| formula | case | method | distance from the Ru atom to its nearest neighbour, As (charge -2) [Å] | displacement of the Ru atom from the lattice site (charge -2) [Å] |
|---|---|---|---|---|
| luzonite Ga$_{3}$AlAs$_{4}$ | Ru$_{Al}$ defect, chemically ordered alloy | DD-RSH-CAM | 2.43 | 0.00 |